DFT results

## isolated slab with 8 metal-atom layers built from bulk P42/nmc ZrO2 in the (112) orientation, indexed with a = 3.6 Å, b = 3.6 Å, c = 5.2 Å, coverage of 3 HF per 37 Å² on each surface
one-shot HSE06 on r2SCAN+rVV10 orbitals and geometries results
remark: not checked against measurements; it may have no barrier to the lower form; sensitive to the arrangement of H; only metastable; the k-mesh can miss a band edge
ionisation energy I (mean of top and bottom faces): 8.64 eV
E_vac − E_CBM averaged over both faces: 2.67 eV
calculated energy band gap (counting any surface states): 5.98 eV

## Ni(CH3NC(CH3)NCH2)* → Ni* + CH3NC(CH3)NCH2* on NiAl(110) (mixed Al/Ni termination)
rev-vdW-DF2 results
remark: this method puts whole depositions too far uphill
energy of reaction with all species adsorbed separately: 0.08 eV

## clean GaN(10-10), strained by −3.0% in its plane, neutral Si atom on Ga's site, 1.24 nm² cell
RPBE//r2SCAN+rVV10 results
remark: r2SCAN+rVV10 missed its lab check; includes a rearrangement of the surface; the reference has a trapped carrier, so it depends on that one's depth
surface segregation energy referenced to layer 6, negative if favored: -0.04 eV
6th-to-2nd-layer segregation energy, negative when segregation is favoured: -1.11 eV
total-energy difference E_3rd layer − E_6th layer: -0.34 eV
E_seg(6→4), negative = favourable: -0.32 eV

## the gas-phase protolysis Al(CH3CH(CH3)O)(CH3)2 + HCl → Al(CH3)2Cl + CH3CH(CH3)OH
PW6B95-D3(BJ)//ωB97X-D3(BJ) results
molar reaction enthalpy Δ_rH at T = 298 K: -29.0 kJ/mol

## underdense amorphous InGaZnO4 of density 5.53 g/cm³, In atom (with a share of the trapped electrons; neighbours O at 2.07, 2.21, 2.29 and 2.32 Å; nearest metal Zn at 2.80 Å; 1.55 Å from the defect) at an O vacancy (charge 0; the missing O was bonded to 2 In and 2 Zn; nearest metals In at 1.6 Å, In at 1.9 Å, Zn at 2.4 Å, Zn at 3.1 Å and Ga at 3.6 Å)
r2SCAN meta-GGA results
remark: a learned potential made the glass
change in atomic-sphere s occupancy Δn_s (same atom, with the defect minus without): 0.13

## bare Si(100)-p(2×2) surface with asymmetric dimers, one impact of a neutral 50 eV Ar atom, incident at 55° from the normal, on a line that passes 0.80 Å from Si at the top and 1.31 Å from Si 1.4 Å below the top, slab at 0 K
PBEsol on r2SCAN geometries results
remark: not checked against measurements; one trajectory, not a mean
total-energy difference, final state (relaxed slab, departed species at rest) minus initial state (undisturbed slab, free projectile): 4.11 eV

## clean Mo(110), Ti atom (in C6H18N3Ti; bonded to 3 N, and to 2 Mo of the surface) of the adsorbed product of the step Ti(NMe2)4 → Ti(NMe2)3* + NMe2*, adsorption density 0.89 nm⁻²
r2SCAN ΔSCF on r2SCAN+rVV10 geometries results
remark: its lab check passed, but had no case like this; its calibration, in a metal, may not carry over; the product may have lower forms; less sure for a transition metal in a compound
Ti 2p3/2 BE (vs. E_F, one-point calibration to experiment): 454.41 eV

## aluminum (111) surface, bare before adsorption, with 7.3 × 10¹⁴ O atoms/cm² adsorbed, reaction O(g) → O(surface), 0.83 nm² supercell
RPBE//r2SCAN+rVV10 results
remark: r2SCAN+rVV10 missed its lab check
mean differential reaction energy over the range from zero to this coverage: -7.01 eV

## Al at the (10-13)[1-210] symmetric tilt boundary in hexagonal close-packed Ru, Ru-site substitution, solute areal density 1.5 nm⁻²
r2SCAN + Landauer transport results
remark: this method missed its lab check on pure metals' clean boundaries; may not be converged
Δγ_GB (specific resistance change from the clean GB): 0.087 fΩ m²
ASR (area-specific resistance): 0.406 fΩ m²
mean electron reflectance: 41.7 %
areal Landauer conductance: 1.028 ×10¹⁵ S/m²

## hafnon (hafnium orthosilicate), Al interstitial
r2SCAN with HSE06 band edges results
remark: a lower state may be missing
most positive stable charge: 3 e

## dissociative attachment process e + CFI2 → I⁻ + CFI in the gas phase
PBE0-D3(BJ)//ωB97X-D3(BJ) results
remark: not checked against measurements
0 K thermochemical limit for the reaction: -1.29 eV

## amorphous In-Ga-O with In:Ga = 1:5, O atom (bonded to 3 Ga at 1.83 to 1.97 Å), melt-quench model no. 1, without defects
r2SCAN meta-GGA results
remark: such values missed their lab check; a learned potential made the glass
¹⁷O C_Q: 5.50 MHz
η (EFG): 0.55

## amorphous In-Zn-O with In:Zn = 1:2, In atom (bonded to 5 O; 2.58 Å from the defect) at interstitial H (charge +1; as a hydroxyl; nearest metals Zn at 2.3 Å, In at 2.6 Å, In at 2.8 Å, In at 2.9 Å and Zn at 3.2 Å)
LAK on r2SCAN geometries results
remark: such values missed their lab check, which had only other elements; a learned potential made the glass
¹¹⁵In quadrupolar coupling constant C_Q: 200 MHz

## α-cristobalite SiO2(101) with single silanols (one OH per surface Si) at 4.9 per nm², reaction O-H* + Hf(MeCp)2Me(OMe) → O-Hf(MeCp)2Me* + MeOH (first ligand exchange), 1.63 nm² supercell
HSE06-D3(BJ)//r2SCAN+rVV10 results
remark: r2SCAN+rVV10 missed its lab check on barriers
activation energy with respect to the adsorbed reactant: 0.45 eV
TS energy vs. separated reactants: -0.77 eV
reverse reaction barrier relative to the adsorbed product state: 0.82 eV
overall reaction barrier, maximum energy rise from any state to a subsequent state, including product desorption: 0.70 eV

## Pca2₁ Hf0.5Zr0.5O2 with 9.38% Cd on cation sites, compensated by vacancies on 4.69% of O sites, no applied stress, random alloy modelled by one Zr15Hf14Cd3O61 SQS, single-domain, axis convention: 1 the longest axis, 3 parallel to P on the fluorite-referenced branch
r2SCAN+rVV10 results
remark: not checked against measurements; the polar phase is strongly distorted; a more distorted form of the stress-free polar phase is lower
C44: 57 GPa
C55: 49 GPa
C66: 70 GPa

## CCHO(ads) → HCO(ads) + C(ads) on Ir(111)
rev-vdW-DF2 results
remark: this method missed its lab check
activation energy from the adsorbed reactant: 0.67 eV